Formula  Symmetry  System  Method  Remark  Result
InGaZnO₄ in a low-density amorphous state at 5.24 g/cm³  -  In atom (bonded to 5 O; 3.32 Å from the defect) at an O vacancy (charge 0; the missing O was bonded to 2 Ga and 1 Zn; nearest metals Ga at 1.4 Å, Ga at 1.6 Å, Zn at 2.2 Å, Ga at 3.3 Å and In at 3.3 Å)  r2SCAN  not checked against measurements; a learned potential made the glass; with the core hole its sign may differ  initial-state In 1s binding-energy shift (relative to its element's mean in the defect-free film) -0.04 eV; initial-state In 1s binding-energy shift (relative to the same atom without the defect) 0.08 eV
single gas-phase pair of neutral As and Se atoms  -  lowest electronic state found, relative to the separated-atom limit  scalar-relativistic LDA  not checked against measurements  interaction energy (1.2 Å apart) 48.95 eV; interaction energy (1.3 Å apart) 30.07 eV; interaction energy (1.4 Å apart) 17.38 eV; interaction energy (1.5 Å apart) 8.896 eV; interaction energy (1.6 Å apart) 3.301 eV; interaction energy (1.8 Å apart) -2.542 eV
reaction 3/2 [RhCl(PF3)2]2(g) + 11/4 Si2H6(g) → Rh3Si4(s) + 6 PF3(g) + 3/2 SiCl2(g) + 33/4 H2(g)  -  -  CCSD(T) with measured sublimation enthalpies and rev-vdW-DF2's formation energy of the solid  -  reaction enthalpy at 298 K -3.71 eV
gas-phase reaction WOF4(py) → WOF4 + pyridine  -  py: pyridine  r²SCAN-D4//PBE0-D3(BJ)  this method missed its lab check  bond dissociation enthalpy at 298 K 110.0 kJ/mol
surface-hydroxylated α-Al₂O₃(0001) with bridge-bonded OH at an areal density of 15.3 nm⁻²  -  band of the O-H stretch of OH bonded to two Al (the higher in wavenumber of 2 such; 2 modes per cell) at the reacting site before the step O-H* + Hf(MeCp)2Me(OMe) → O-Hf(MeCp)2(OMe)* + CH4, simulation cell of 1.4 nm²  PBEsol  not checked against measurements  infrared intensity (per cell, field normal to the surface) 23 km/mol
transition state of the gas-phase ligand exchange Ir(MeCp)(chd) + Al(CH3)3 → Ir(CH3)(chd) + Al(MeCp)(CH3)2  -  singlet path, step 1 of 2; chd: 1,3-cyclohexadiene  ωB97X-D3(BJ)  -  magnitude of the imaginary frequency 139 cm-1; Ir-Al distance (additional bond between the two reactants) 2.87 Å; Ir-Al Mayer bond order (additional bond between the two reactants) 0.15; total Hirshfeld charge on the first reactant's atoms 0.25 e
an adlayer of acac on Ni/Si-terminated NiSi(111)  -  1.16 nm² cell, acac: acetylacetonate  rev-vdW-DF2  a wider cell binds a lone adsorbate more strongly  work function (0.9 per nm²) 4.01 eV; mean Bader charge per adsorbate (0.9 per nm²) -1.96 e
a-SiO₂ with a surface OH coverage of 4.1 per nm²  -  dichlorobis(cyclopentadienyl)hafnium adsorbed on a full inhibitor layer of (dimethylamino)trimethylsilane (bound by SiMe3(NMe2) + H* → SiC3H9* + C2H7N; 2.8 per nm²), less one molecule per cell,, in-plane cell area 1.45 nm², pressure of the gas 10 Pa  transition-state theory on r²SCAN+rVV10  not checked against measurements; one patch of a glass that a learned potential made; the slab has a lower form; with estimated vibrations  log10 of the equilibrium fractional coverage by the intact molecule, ignoring reactions (250 °C) -6.5
monoclinic HfO2  P21/c  Li on Hf's site, charge -2, spin 1/2, about C1 symmetry, nucleus: O with 2 Hf at 2.14 to 2.21 Å and 1 Li at 2.18 Å, with the most spin  DD-PBE0 on HSE06 geometries  this charge is never the stable one  isotropic ¹⁷O hyperfine coupling a -39.9 MHz; axial ¹⁷O hyperfine coupling b (A∥ = a + 2b) -128 MHz; quadrupole coupling eQVzz/h of ¹⁷O -15.4 MHz; net spin on the atom (in its Voronoi cell) 0.879 electrons
cubic diamond (C)  -  gallium at a substitutional site, net charge -1 per defect, number density 1 x 10^20/cm^3, scattering by free charge carriers excluded  HSE06 (partly with r²SCAN force constants) + T-matrix and Boltzmann transport  the same calculation in r2SCAN missed its lab check on dopants that give free carriers  lattice thermal conductivity at 300 K (free paths limited by boundaries to 20 nm) 64.0 W/(m K); lattice thermal conductivity at 300 K (free paths limited by boundaries to 100 nm) 173 W/(m K); lattice thermal conductivity at 300 K (free paths limited by boundaries to 1000 nm) 329 W/(m K)
Pt_3 on clean distorted-cubic TaN(100)  -  no chemical reaction with the support  RPBE  the same calculation in r2SCAN+rVV10 missed its lab check; a soft, vacancy-free slab, unlike the real crystal  energy of the heaped or upright form less the flat-lying form 1.27 eV
amorphous Si₂N₂O with surface coverages of 1.7 nm⁻² for NH₂, 3.4 nm⁻² for OH and 3.4 nm⁻² for NH  -  reaction Ru(tmm)(CO)3 → Ru(tmm)(CO)2* + CO (Ru(tmm)(CO)3 = tricarbonyl(trimethylenemethane)ruthenium) at a full inhibitor layer of (dimethylamino)trimethylsilane (bound by SiMe3(NMe2) + H* → SiC3H9* + C2H7N; 2.5 per nm²), in-plane cell area 1.18 nm², pressure of the gas 10 Pa  transition-state theory on ωB97M-V//r²SCAN+rVV10  not checked against measurements; a spectator ligand has slipped on or left its metal; its edge-sharing tetrahedra may be unusually reactive; one patch of a glass that a learned potential made; the slab has a lower form; with estimated vibrations  Arrhenius activation energy of desorption of the gaseous product (250 °C) 0.11 eV; log10 of the rate constant of desorption of the gaseous product in s⁻¹ (250 °C) 12.3